Crystal	Space group	System	measured	Theory	Remark	Result
cubic NiSi2	No. 225	-	-	WC	-	computed band gap 0.00 eV
trigonal AuCu5Sn6	No. 164	-	-	r²SCAN	-	lattice constant a 4.177 Å; lattice constant c 15.35 Å; density 8.784 g/cm³; mean distance to the nearest neighbour 2.617 Å; shortest distance from Au to its first shell of neighbours 2.689 Å; longest distance from Au to its first shell of neighbours 2.825 Å
NiAg3	Pm-3m	-	-	EAM (force field)	-	volume 15.9 Å³/atom
trigonal InGaP2	No. 156	-2.4% biaxial strain in the (0001) plane	unstrained InGaP2 (phase not stated): band gap 1.8 eV	HSE06@PBE	-	computed band gap 1.57 eV
K2TaNbO6	R3m	-	-	GGA-PBE	doubtful	hole mass (harmonic mean over directions) 1.670 m_e
trigonal GaNO4	No. 152	-	-	MACE-MPA-0 (machine-learned potential)	-	shear modulus (Hill average) 35.81 GPa; Young's modulus (Hill average) 91.96 GPa; elastic constant C11 98.91 GPa; elastic constant C12 47.32 GPa; elastic constant C13 46.26 GPa; elastic constant C33 181.4 GPa
orthorhombic NiCdIn8	No. 21	-	-	r²SCAN	doubtful: it includes the strain energy of another functional's geometry	energy of formation -0.03 eV/atom
orthorhombic ZrGeSi2O8	No. 44	-	-	mBJ	-	computed band gap 4.39 eV
BiSbSe2Te	R3m	-	-	PBE+D3	doubtful: it includes the strain energy of another functional's geometry	energy of formation -0.25 eV/atom
PbSi2C3	P3m1	-	-	GGA-PBE	-	energy of formation 0.54 eV/atom
orthorhombic NaYIr5Ag5	No. 35	at 3 GPa	-	MACE-MPA-0 (machine-learned potential)	-	volume 18.7 Å³/atom
trigonal MoNb2N3	No. 164	-	-	LDA	-	density of states within about 0.2 eV of the Fermi level 0.557 states/eV per atom
hexagonal SiSn	No. 187	-	-	GGA-PBE	-	lattice constant a 4.218 Å; lattice constant c 14.30 Å; density 4.424 g/cm³; mean distance to the nearest neighbour 2.574 Å
MgHgSe2	P3m1	-	-	r²SCAN	without LO-TO splitting	top optical phonon 270 cm-1
GeBiInTe4	-	sheet, +1.2% uniaxial strain along a shortest lattice vector	-	WC	-	computed band gap 0.00 eV
Sr2InMnO5F	Pmmm	-	-	GGA-PBEsol	not the ground state	shear modulus (Hill average) 71.88 GPa; Young's modulus (Hill average) 183.7 GPa; largest spin moment on one atom 2.353 μB; Poisson's ratio (Hill average) 0.278; longitudinal speed of sound in a polycrystal 6.358 km/s; transverse speed of sound in a polycrystal 3.527 km/s
cubic Pb2MgMoO6	No. 225	-	-	GGA-PBE	-	hole mass (harmonic mean over directions) 0.467 m_e; energy relative to the I4/m structure 11.14 meV/atom
rhombohedral Ga2O3	No. 148	-1.2% uniaxial strain along [0001]	-	SevenNet-0 (machine-learned potential)	-	energy relative to the unstrained cell 0.964 meV/atom; uniaxial stress, positive in tension -2.448 GPa
rhombohedral Ti2Si4C5	No. 166	-	-	rev-vdW-DF2	doubtful: it includes the strain energy of another functional's geometry	energy of formation -0.27 eV/atom
rhombohedral MnNiS2	No. 166	-	-	r²SCAN	doubtful	density of states within about 0.2 eV of the Fermi level 0.716 states/eV per atom; spin polarisation near the Fermi level -26.02 %
TiMoAl	P3m1	-	-	GGA-PBE	-	density of states within about 0.2 eV of the Fermi level 0.757 states/eV per atom; mean Fermi velocity 3.116 10⁵ m/s
tetragonal NiPtAg2Au4	No. 123	-	-	PET-OMat-S (machine-learned potential)	-	elastic constant C11 216.2 GPa; elastic constant C12 60.33 GPa; elastic constant C13 133.2 GPa; elastic constant C33 157.8 GPa; elastic constant C44 58.88 GPa
CsKHfF6	P3m1	-1.2% biaxial strain in the (0001) plane	-	PET-OMat-S (machine-learned potential)	-	energy relative to the unstrained cell 0.696 meV/atom; mean in-plane stress, positive in tension -0.492 GPa
AlB2-type NbB2	-	-	-	SCAN	-	density of states within about 0.2 eV of the Fermi level 0.333 states/eV per atom; mean Fermi velocity 8.427 10⁵ m/s